Computed values

| compound | space group | case | method | remark | result |
|---|---|---|---|---|---|
| rhombohedral As₂BaTl₂ | No. 166 | - | HSE06 | doubtful: it includes the strain energy of another functional's geometry | energy of formation -0.52 eV/atom |
| tetragonal ordered MgSe₀.₅S₀.₅ | No. 129 | superlattice with 2/2 periodicity | r2SCAN | - | density 3.492 g/cm³; mean distance to the nearest neighbour 2.592 Å; lattice constant a 3.775 Å; lattice constant c 10.65 Å; mean distance from Se to its 6 nearest neighbours 2.697 Å; mean distance from S to its 6 nearest neighbours 2.638 Å |